crystal & space group & case & functional & remark & result \\
\hline
AlSc & Pm3̄m, cubic & vanadium diffusing by the vacancy mechanism, Al-substitutional, in a pair with V_Al, rich limits at Δμ_i = 0 or zero vacancy formation energy, whichever is reached first, without other compounds & DFT (r2SCAN) & this method missed its lab check; the whole cell distorts, so it may depend on the cell's size; an upper bound; diffusion in real samples may be far faster & activation energy for diffusion including vacancy formation in the scandium-rich limit 3.43 eV; activation energy for diffusion including vacancy formation in the aluminum-rich limit 4.42 eV \\
Si–N scission by 2 HF(aq) in the Si(CH₃)₃-NHSiH₃ cluster representing SiCN & - & associative reaction path, 1 M etchant as a preformed complex, 3 added explicit waters & r2SCAN-D4/SMD//B3LYP-D4 & this method missed its lab check; in ωB97M-V/SMD it lies below a neighboring minimum, so is no barrier from that side & Gibbs free energy of TS2 (Si–N bond cleavage) relative to the separated reactants at 25 °C 18.9 kJ/mol \\